formula; system; functional; remark; result
α-cristobalite SiO2(101) surface with 2.4 trimethylsiloxy and 2.4 OH groups per nm²; band of the Hf-Cl stretch of Cl bonded to Hf (2 modes per cell) at the reacting site after the step O-H* + HfCl4 → O-HfCl3* + HCl, cell area 1.6 nm²; r²SCAN+rVV10; "not checked against measurements; one of several forms of this termination; the product may have lower forms; less sure, as it couples to atoms that were held"; infrared band strength per cell for out-of-plane polarisation 1.0 km/mol
amorphous InGaZnO4 with 6.9 OH/nm²; "band of the Hf-O stretch of O bonded to Hf and two Zn (mixed with the symmetric Zn-O stretch of O bonded to Hf and two Zn; one mode per cell) at the reacting site after the step O-H* + O-HfCl3* → (O)2HfCl2* + HCl (earlier: HfCl4 binds at O-H and loses Cl as HCl), cell area 1.2 nm²"; r²SCAN+rVV10; "not checked against measurements; one small patch, and a learned potential made the glass; the product may have lower forms"; infrared band strength per cell for out-of-plane polarisation 48 km/mol
2×1-reconstructed (100) face of silicon with each row consisting of identically oriented NH2–Si–Si–H dimers; band of the rock of NH2 bonded to Si (4 modes per cell), cell area 1.2 nm²; rev-vdW-DF2; not checked against measurements; infrared band strength per cell for out-of-plane polarisation 0.1 km/mol
OH-terminated α-Al2O3(0001) with 15.3 bridging OH nm⁻²; band of the O-H stretch of OH bonded to Hf (one mode per cell) at the reacting site after the step O-H* + O-Hf(OH)3* → (O)2Hf(OH)2* + H2O (earlier: HfCl4 binds at O-H and loses Cl as HCl, then H2O replaces the grafted group's Cl with OH, releasing HCl (three times)), cell area 1.4 nm²; r²SCAN+rVV10; "not checked against measurements; the product may have lower forms"; infrared band strength per cell for out-of-plane polarisation 46 km/mol
bare Ge(100), with buckled dimers (p(2×2)); "band of the symmetric C-H stretch of CH3 bonded to N (the lower in wavenumber of 2 such; one mode per cell) at the reacting site after the step Hf(NEtMe)4 → Hf(NEtMe)3* + NEtMe*, 1.3 nm² cell"; r²SCAN+rVV10; "not checked against measurements; the product may have lower forms"; infrared band strength per cell for out-of-plane polarisation 55 km/mol
AlN(10-10) with NH2 and H coadsorbed one per site on all first-layer Al and N atoms respectively; "band of the antisymmetric N-C stretch of CH3 bonded to N (the higher in wavenumber of 2 such; 2 modes per cell) at the reacting site after the step N-H* + Hf(NMe2)4 → N-Hf(NMe2)3* + HNMe2, cell area 0.9 nm²"; rev-vdW-DF2; "not checked against measurements; the product may have lower forms"; infrared band strength per cell for out-of-plane polarisation 17 km/mol
adsorbate-free Ru(0001); "band of the skeletal bend at C bonded to O and W (mixed with the skeletal bend at W bonded to four C and four Ru; the lower in wavenumber of 2 such; 2 modes per cell) at the reacting site after the step W(CO)5* → W(CO)4* + CO* (earlier: W(CO)6 dissociates at its bond to CO), cell area 1.0 nm²"; r²SCAN+rVV10; "not checked against measurements; the product may have lower forms"; infrared band strength per cell for out-of-plane polarisation 0.0 km/mol
hydroxylated MgO(111), with 13.1 bridging OH per nm²; band of the bend of OH bonded to Hf and three Mg (one mode per cell) at the reacting site after the step O-H* + Hf(NMe2)4 → O-Hf(NMe2)3* + HNMe2, 0.9 nm² cell; r²SCAN+rVV10; "not checked against measurements; the product may have lower forms"; infrared band strength per cell for out-of-plane polarisation 43 km/mol
β-Si3N4(0001) with 6.0 NH2/nm² and 6.0 NH/nm²; band of the N-H stretch of weakly hydrogen-bonded NH bonded to two Si (3 modes per cell) at the reacting site before the step N-H* + HfBr4 → N-HfBr3* + HBr, cell area 1.5 nm²; PBEsol; "not checked against measurements; rough, from few k-points"; per-cell infrared absorption intensity summed over x and y in the surface plane 1300 km/mol
adsorbate-free Mo(110); "band of the rock of CH3 bonded to Mo and Si (the lower in wavenumber of 2 such; 3 modes per cell) at the reacting site before the step F* + SiMe3* → SiMe3F (earlier: SiMe3F dissociates at its bond to F), cell area 1.1 nm²"; PBEsol; not checked against measurements; infrared band strength per cell for out-of-plane polarisation 0.6 km/mol
Si0.75Ge0.25(001)-2×1 (clean); band of the Si-Si stretch of SiH2 bonded to Si (one mode per cell) at the reacting site after the step Si2H6(g) → Si2H5* + H* (at the two atoms of one dimer (bare Si and bare Si)), cell area 2.4 nm²; PBEsol; "not checked against measurements; the product may have lower forms"; infrared band strength per cell for out-of-plane polarisation 0.9 km/mol
bare Cu2O(111); band of the antisymmetric Cu-O stretch of O bonded to three Cu and Hf (one mode per cell) at the reacting site after the step HfCl4 → HfCl3* + Cl*, 1.2 nm² cell; PBEsol; "not checked against measurements; another termination may be more stable; the product may have lower forms"; infrared band strength per cell for out-of-plane polarisation 0.1 km/mol